First-principles data

Mg$_{2}$ZnP$_{2}$ (space group P3m1)
functional: r²SCAN
mean atomic volume: 18.2 A^3/atom